WZr3Se4Te4 [P3m1] by rVV10 → volume 27.3 A^3/atom
orthorhombic YTiNO2 [I2_12_12_1] by TASK → calculated minimum direct band gap 2.256 eV
tetragonal ordered BeSe0.5Te0.5 [I-42d], (100) plane strained biaxially by +2.25% by r2SCAN+D3(BJ) → minimum optical phonon frequency ω_min at the Γ point (imaginary modes negative) 115.6 cm⁻¹, direction-averaged optical dielectric constant 6.318, orientationally averaged refractive index in the long-wavelength limit 2.514
CaAlF6 [Fm-3m], +1.5% uniaxial strain along [111] by PET-MAD-S 1.6 (machine-learned potential) → volume 16.5 A^3/atom
Ti2RhPtAl2 [P-6m2] by PET-OMat-S (machine-learned potential) (remark: without LO-TO splitting) → highest-frequency Γ mode without LO–TO splitting 328 cm⁻¹
tetragonal HfVAl2 [I4/mmm] by MS2 (remark: doubtful: it includes the strain energy of another functional's geometry) → ΔHf -0.29 eV/atom
rhombohedral CsInS2 [R-3m] by LDA → harmonic mean of the directional hole effective masses 0.646 m₀, Hill-averaged shear modulus GH 24.56 GPa, VRH Young's modulus 63.88 GPa, C11 80.91 GPa, C12 39.13 GPa
TiTa2Si2 [P4/mbm] by SCAN (remark: doubtful: it includes the strain energy of another functional's geometry) → ΔHf -0.66 eV/atom
ScSbTe [P4/nmm], on the lattice of ScSbSe by WC → N(E) within ~0.2 eV of EF 0.388 states/eV per atom
tetragonal Ga4SiGeTe2 [I-4] by PET-OMat-S (machine-learned potential) → volume 27.2 A^3/atom
hexagonal Na2LiAs [P6_3/mmc] by PBEsol (remark: doubtful; without LO-TO splitting) → highest-frequency Γ mode without LO–TO splitting 325 cm⁻¹
AgRhO2 [P63/mmc], on the lattice of AuRhO2 by r2SCAN+rVV10 → calculated minimum direct band gap 1.199 eV